Calculated properties

According to r2SCAN, a-In-Ga-Zn-O (In:Ga:Zn = 3:2:1) containing an Cl_i defect (charge -1, as a chloride ion, with Cl bonded to In at 2.60 Å, In at 2.85 Å) (remark: a learned potential made the glass) has a wavenumber of the highest harmonic normal mode of the defect in a frozen host of 240 cm⁻¹ and a Bader charge on that Cl atom of -0.68 e.